First-principles data

Se substituting for S (site 2 of 4) in NbW3S4Te4 (space group Pm) (1 in 8) was studied in PBEsol+DMFT, where its largest persistent d-electron local moment in the paramagnet equals 0.143 μ_B and its largest instantaneous d-electron local moment equals 1.697 μ_B. Within HSE03, Fe4Co2SnSi (space group P-4m2) is found to have a net magnetic moment μ of 1.69 μ_B/atom.